First-principles data

| formula | space group | system | functional | result |
|---|---|---|---|---|
| Zn2BiBr | R-3m | at 2 GPa | LDA+SOC | electronic density of states near the Fermi level (within about 0.2 eV) 0.393 states/eV per atom; ⟨v_F⟩ 5.911 10⁵ m/s |
| Si5C3Ge2 | I-4m2 | +1.2% uniaxial strain along [001] | DFT (PBE) | electronic density of states near the Fermi level (within about 0.2 eV) 0.211 states/eV per atom; stress along the uniaxial loading direction (positive for tension) 1.981 GPa |